Compound, Theory, Result
beryllium sulfide (110) (F4̄3m) with a Gd₂BiO₂ (101) (I4/mmm) overlayer, r2SCAN+rVV10, minimum atom–atom distance between film and substrate 1.54 Å; interface dipole potential -1.65 eV
Im-3m Na(100) on Pm-3m KZnF3(100), r2SCAN+rVV10, minimum atom–atom distance between film and substrate 2.43 Å; interface dipole potential -0.609 eV
indium oxide (100) (Ia3̄) with a barium hexafluorogermanate (101̄0) (R3̄m) overlayer, r2SCAN+rVV10, minimum atom–atom distance between film and substrate 2.19 Å
P63/mcm Y5Si3(0001) on P63/mmc InSe(0001), r2SCAN+rVV10, minimum atom–atom distance between film and substrate 2.81 Å; interface dipole potential -2.90 eV
Fm-3m ScSb(100) on 4H SiC(10-10), r2SCAN+rVV10, minimum atom–atom distance between film and substrate 2.19 Å; interface dipole potential -0.522 eV
lanthanum aluminate (011̄2) (R3̄c) with a strontium oxide (100) (Fm3̄m) overlayer, r2SCAN+rVV10, minimum atom–atom distance between film and substrate 2.36 Å
"strontium stannate (101) (Pnma) with a titanium nitride (100) (Fm3̄m) overlayer, fit 2", r2SCAN+rVV10, minimum atom–atom distance between film and substrate 2.11 Å; interface dipole potential -0.334 eV
Pm-3m TmIn3(111) on P63mc GaN(0001)A, r2SCAN+rVV10, minimum atom–atom distance between film and substrate 2.17 Å; interface dipole potential 0.390 eV
Bi₂GeO₅ (100) (Cmc2₁) with a potassium (100) (Im3̄m) overlayer, r2SCAN+rVV10, minimum atom–atom distance between film and substrate 2.49 Å; interface dipole potential -2.99 eV
strontium sulfide (100) (Fm3̄m) with a titanium nitride (100) (Fm3̄m) overlayer, r2SCAN+rVV10, minimum atom–atom distance between film and substrate 2.90 Å; interface dipole potential 0.872 eV
Fd-3m LaPt2(110) on F-43m AlAs(110), r2SCAN+rVV10, minimum atom–atom distance between film and substrate 2.40 Å; interface dipole potential -1.11 eV
InGaO₃ (0001) (P6₃/mmc) with a platinum (111) (Fm3̄m) overlayer, r2SCAN+rVV10, minimum atom–atom distance between film and substrate 2.01 Å; interface dipole potential -0.586 eV